First-principles data

Task: estimate the r²SCAN result for Rb₂MgTe₂ [Ibam].
Answer: net magnetic moment 0.0 μB/atom

Task: estimate the r2SCAN+rVV10 result for shandite-type Pd₃Tl₂S₂.
Answer: net magnetic moment 0.0 μB/atom

Q: What does HSE06 give for HfSnO₄ [Pmma]?
A: The net magnetic moment is 0.0 μB/atom.

Task: estimate the r²SCAN result for Hg₂CdZnS₄ [I4̄2m].
Answer: net magnetic moment 0.0 μB/atom

Q: What does r2SCAN+rVV10 give for Cd₂Sn₂Sb₃P [C2]?
A: The net magnetic moment is 0.0 μB/atom.

Task: estimate the HSEsol result for ZnBeSe₂ [I4̄2d].
Answer: net magnetic moment 0.0 μB/atom

Q: What does PBE0 give for PbPdF₄ [I4/mcm]?
A: The net magnetic moment is 0.0 μB/atom.

Task: estimate the r2SCAN+rVV10 result for AcTaO₄ [Cmc2₁].
Answer: net magnetic moment 0.0 μB/atom